According to PBEsol on HSE06 geometries, a magnesium–oxygen defect pair (MgGa–OP) in GaP (charge -1, spin 1/2, about Cs symmetry, nucleus: P with 4 Ga at 2.36 to 2.38 Å, 2.38 Å from the atom with the most spin) (remark: the isotropic part lacks core polarization; in a test radical the isotropic part was over 25% off the all-electron value) has an A_iso(³¹P) of 41.4 MHz and a b(³¹P) (A∥ = a + 2b) of 11.0 MHz.